Computed values

Crystal	Symmetry	System	Theory	Result	observed
Bi₄SnTe₇	P3̄m1, No. 164	-	r2SCAN+rVV10	density 7.42 g cm⁻³; E_hull (compound itself excluded from the hull) 1 meV/atom; cohesive energy (E_coh) 2.87 eV per atom	-
Ta₃WMoAs₄	Cm, No. 8	-	DFT (r2SCAN)	density 11.61 g cm⁻³; E_hull (compound itself excluded from the hull) 43 meV/atom; cohesive energy (E_coh) 5.89 eV per atom; total density of states (TDOS) at E_F 0.46 per eV per atom	-
ilmenite-type calcium stannate	-	-	DFT (r2SCAN)	density 5.14 g cm⁻³; E_hull (compound itself excluded from the hull) 12 meV/atom; cohesive energy (E_coh) 5.23 eV per atom	CaSnO3 (perovskite type, Pnma): density = 5.572 g/cm³ (X-ray cell volume)
Rb2SiS3	C2/m	-	DFT (r2SCAN)	density 2.72 g cm⁻³; E_hull (compound itself excluded from the hull) -40 meV/atom; cohesive energy (E_coh) 3.82 eV per atom	-
Ag₇Cd₄AuSi₄S₁₆	I4̄, No. 82	-	DFT (r2SCAN)	density 4.73 g cm⁻³; E_hull (compound itself excluded from the hull) 33 meV/atom; cohesive energy (E_coh) 3.47 eV per atom	-
Ca₃Mg₂Ni₁₃	R3̄m, No. 166	-	DFT (r2SCAN)	density 6.25 g cm⁻³; E_hull (compound itself excluded from the hull) 19 meV/atom; cohesive energy (E_coh) 4.01 eV per atom; total density of states (TDOS) at E_F 0.71 per eV per atom	-
Li₂Al₂Se₃S	C2, No. 5	-	DFT (r2SCAN)	density 3.14 g cm⁻³; cohesive energy (E_coh) 3.92 eV per atom	-
LaNdTe₃	Pnma, No. 62	-	r2SCAN+rVV10	density 6.62 g cm⁻³; E_hull (compound itself excluded from the hull) 4 meV/atom	-
LuIn	Pm3̄m, No. 221	-	r2SCAN+rVV10	density 9.90 g cm⁻³; E_hull (compound itself excluded from the hull) 26 meV/atom; cohesive energy (E_coh) 4.11 eV per atom; total density of states (TDOS) at E_F 0.51 per eV per atom	-
Ni₃In	Pm3̄m, No. 221	-	DFT (r2SCAN)	density 9.55 g cm⁻³; E_hull (compound itself excluded from the hull) 75 meV/atom; cohesive energy (E_coh) 4.11 eV per atom; total density of states (TDOS) at E_F 0.65 per eV per atom	-
In7NbSe20	P1	-	r2SCAN+rVV10	density 5.22 g cm⁻³; E_hull (compound itself excluded from the hull) 114 meV/atom; cohesive energy (E_coh) 3.26 eV per atom	-
ZnAlAsS	R3m	-	DFT (r2SCAN)	density 3.89 g cm⁻³; E_hull (compound itself excluded from the hull) 3 meV/atom; cohesive energy (E_coh) 3.52 eV per atom	-
Sr₆In₂O	Fm3̄m, No. 225	-	r2SCAN+rVV10	density 4.31 g cm⁻³; E_hull (compound itself excluded from the hull) 51 meV/atom; cohesive energy (E_coh) 3.13 eV per atom; total density of states (TDOS) at E_F 0.65 per eV per atom	-
Mg₇FeVMo₁₅O₅₆	P1, No. 1	-	r2SCAN+U	density 3.61 g cm⁻³; E_hull (compound itself excluded from the hull) 11 meV/atom	-
CsCl-type MgPd	-	-	DFT (r2SCAN)	density 6.91 g cm⁻³; E_hull (compound itself excluded from the hull) -78 meV/atom; cohesive energy (E_coh) 3.62 eV per atom; total density of states (TDOS) at E_F 0.40 per eV per atom	-
Ba4Cu	P-3m1	-	vdW-DF3-opt2	density 4.14 g cm⁻³; E_hull (compound itself excluded from the hull) 14 meV/atom; total density of states (TDOS) at E_F 1.28 per eV per atom	-
CeMg₃Pt₂	Pmc2₁, No. 26	-	DFT (r2SCAN)	density 8.10 g cm⁻³; E_hull (compound itself excluded from the hull) 18 meV/atom; cohesive energy (E_coh) 4.23 eV per atom; total density of states (TDOS) at E_F 0.76 per eV per atom	-
ZrAl3-type Pd₃Tl	-	-	DFT (r2SCAN)	density 13.15 g cm⁻³; E_hull (compound itself excluded from the hull) -30 meV/atom; cohesive energy (E_coh) 3.84 eV per atom; total density of states (TDOS) at E_F 0.20 per eV per atom	-
Mo₃S₃Cl	R3̄, No. 148	-	DFT (r2SCAN)	density 5.08 g cm⁻³; E_hull (compound itself excluded from the hull) 11 meV/atom; cohesive energy (E_coh) 4.73 eV per atom; total density of states (TDOS) at E_F 0.58 per eV per atom	-
Ca₃MgZr₄(AsO₄)₈	I4̄2m, No. 121	-	B3LYP	density 4.52 g cm⁻³; E_hull (compound itself excluded from the hull) 44 meV/atom	-
ordered HgSe₀.₂₅S₀.₇₅	P4̄3m, No. 215	-	r2SCAN+rVV10	density 7.68 g cm⁻³; E_hull (compound itself excluded from the hull) 42 meV/atom; cohesive energy (E_coh) 2.05 eV per atom	-
Ca2SnO4	Pbam	-	r2SCAN+rVV10	density 4.84 g cm⁻³; E_hull (compound itself excluded from the hull) -24 meV/atom; cohesive energy (E_coh) 5.56 eV per atom	-
Sc₃GaO₆	Ia3̄, No. 206	without spin polarization	r2SCAN+rVV10	density 4.41 g cm⁻³; cohesive energy (E_coh) 6.71 eV per atom	-
Sc5GeTe4	I4/m	-	DFT-PBEsol	density 5.67 g cm⁻³; E_hull (compound itself excluded from the hull) 22 meV/atom; total density of states (TDOS) at E_F 0.61 per eV per atom	-